{"formula": "ordered Hf0.5Zr0.5O2", "sg": "Pc", "case": "pair made of a native oxygen interstitial and a native oxygen interstitial, polar orthorhombic phase, alternating Hf and Zr (001) layers, charge state +2, one O site coordinated by 2 Hf (2.04–2.13 Å) and 1 Zr (2.17 Å), the other by 2 Zr (2.04–2.16 Å) and 1 Hf (2.13 Å)", "xc": "r2SCAN meta-GGA", "remark": "such values missed their lab check, which had only other elements; the frozen core may make Hf's shifts 10 to 20% too large", "initial-state Hf 4f binding-energy shift from the perfect crystal (one atom 2.3 Å from the defect's centre) [eV]": 0.19, "initial-state Hf 4f binding-energy shift from the perfect crystal (one atom 2.4 Å from the defect's centre) [eV]": 0.34}
{"formula": "m-hafnium oxide", "case": "pair made of an oxygen-site vacancy and a hydrogen interstitial defect, q = +1, 3-fold coordinated O site, host O–Hf bond lengths 2.04–2.14 Å", "xc": "r2SCAN meta-GGA", "remark": "such values missed their lab check, which had only other elements; the H fills the vacancy; the frozen core may make Hf's shifts 10 to 20% too large", "initial-state Hf 4f binding-energy shift from the perfect crystal (one atom 2.1 Å from the defect's centre, the lower in value of 2 sorts there) [eV]": 0.35, "initial-state Hf 4f binding-energy shift from the perfect crystal (one atom 2.1 Å from the defect's centre, the higher in value of 2 sorts there) [eV]": 0.47, "initial-state Hf 4f binding-energy shift from the perfect crystal (one atom 2.2 Å from the defect's centre) [eV]": 0.30, "initial-state Hf 4f binding-energy shift from the perfect crystal (one atom 3.6 Å from the defect's centre) [eV]": 0.20}